1. Cu2AgAu2Ga2 (space group C2/m): r2SCAN Ga 4s orbital occupancy per atom 1.3, occupied Ga 4s band center relative to the Fermi level -6.92 eV, Ga 4p orbital occupancy per atom 2.6, occupied Ga 4p band center relative to the Fermi level -4.26 eV
2. Ce3AlVS7 (space group P6_3): r2SCAN S 3p orbital occupancy per atom 4.7, mean energy of the filled sulfur 3p states measured from the valence band edge -3.33 eV
3. Cr5O9 (space group P-1): r²SCAN+U Cr 3d orbital occupancy per atom 4.0, occupied Cr 3d band center relative to the Fermi level -3.27 eV, O 2p orbital occupancy per atom 4.9, occupied O 2p band center relative to the Fermi level -4.12 eV
4. gallium albite (NaGaSi3O8): r2SCAN Ga 4s orbital occupancy per atom 0.5, mean energy of the filled gallium 4s states measured from the valence band edge -5.86 eV, Ga 4p orbital occupancy per atom 0.8, mean energy of the filled gallium 4p states measured from the valence band edge -3.42 eV, Si 3p orbital occupancy per atom 0.9, mean energy of the filled silicon 3p states measured from the valence band edge -4.39 eV
5. CuSc2NpO8 (space group C2/m): r²SCAN+U (remark: Its Cu is formally divalent, but has no moment here. Opposed spins weren't tried, and may lie lower and have a far wider gap, so this state and its values may be false) Np 5f orbital occupancy per atom 3.5, mean energy of the filled neptunium 5f states measured from the valence band edge -2.61 eV, O 2p orbital occupancy per atom 4.7, mean energy of the filled oxygen 2p states measured from the valence band edge -2.58 eV
6. CrSnTe3 (space group P2_1/m): r²SCAN+rVV10 Cr 3d orbital occupancy per atom 4.8, occupied Cr 3d band center relative to the Fermi level -2.02 eV, Sn 5s orbital occupancy per atom 1.7, occupied Sn 5s band center relative to the Fermi level -6.62 eV, Sn 5p orbital occupancy per atom 2.2, Te 5s orbital occupancy per atom 1.8
7. FeSn4 (space group P4/mmm): r2SCAN Fe 3d orbital occupancy per atom 6.8, occupied Fe 3d band center relative to the Fermi level -2.98 eV, Sn 5s orbital occupancy per atom 1.5, occupied Sn 5s band center relative to the Fermi level -7.44 eV, Sn 5p orbital occupancy per atom 2.6, occupied Sn 5p band center relative to the Fermi level -3.45 eV
8. Y3Sc4S8 (space group C2/m): r2SCAN Y 4d orbital occupancy per atom 2.1, Sc 3d orbital occupancy per atom 1.8, S 3p orbital occupancy per atom 4.7, occupied S 3p band center relative to the Fermi level -5.08 eV
9. BaCd2AsP (space group P3m1): r²SCAN+rVV10 As 4p orbital occupancy per atom 4.8, mean energy of the filled arsenic 4p states measured from the valence band edge -2.07 eV, P 3p orbital occupancy per atom 4.8, mean energy of the filled phosphorus 3p states measured from the valence band edge -2.23 eV
10. Zr4ZnC2Sb (space group P-6m2): r2SCAN Zr 4d orbital occupancy per atom 3.0, occupied Zr 4d band center relative to the Fermi level -2.54 eV, Zn 3d orbital occupancy per atom 9.9, occupied Zn 3d band center relative to the Fermi level -6.82 eV, C 2p orbital occupancy per atom 3.3, occupied C 2p band center relative to the Fermi level -3.25 eV
11. PaOTe (space group P4/nmm): r²SCAN+rVV10 Pa 6d orbital occupancy per atom 2.0, occupied Pa 6d band center relative to the Fermi level -5.34 eV, Pa 5f orbital occupancy per atom 1.8, occupied Pa 5f band center relative to the Fermi level -1.84 eV, O 2p orbital occupancy per atom 4.6, occupied O 2p band center relative to the Fermi level -6.50 eV
12. ordered Fr2K0.5Li0.5GaF6 (space group R-3m): r2SCAN K 3p orbital occupancy per atom 6.0, mean energy of the filled potassium 3p states measured from the valence band edge -9.51 eV, Ga 4s orbital occupancy per atom 0.4, mean energy of the filled gallium 4s states measured from the valence band edge -4.34 eV, Ga 4p orbital occupancy per atom 0.6, mean energy of the filled gallium 4p states measured from the valence band edge -2.58 eV